Computed values

Task: estimate the GGA-PBE result for ScIn$_{3}$O$_{6}$ (R3).
Answer: B$_{0}$ 157 GPa

Task: estimate the revPBE result for Ta$_{3}$W$_{3}$C$_{5}$ (Cm) (remark: doubtful: it includes the strain energy of another functional's geometry).
Answer: E$_{form}$ -0.3 eV per atom